crystal, system, functional, remark, ¹⁷O quadrupole coupling constant (C_Q) [MHz], electric field gradient asymmetry parameter
amorphous InGaZnO4 (cooled at 270 K/ps), "O atom (bonded to 1 In, 1 Ga and 2 Zn at 1.93 to 2.19 Å), defect-free, quenched sample 6", DFT (r2SCAN), such values missed their lab check; a learned potential made the glass, -2.89, 0.12